According to PBEsol, BaO3Sn2 in C2/c, monoclinic (remark: doubtful) has an average electron effective mass of 0.63 m_0.
According to GLLB-SC, ordered HfSe1.25S0.75 in Pm, monoclinic has an average electron effective mass of 0.47 m_0.
According to r²SCAN, GaKPo2 in I4/mcm, tetragonal has an average electron effective mass of 0.25 m_0.
At the vdW-DF2 level, ordered CdS0.2Se0.8 in I-4, tetragonal shows an average electron effective mass of 0.06 m_0.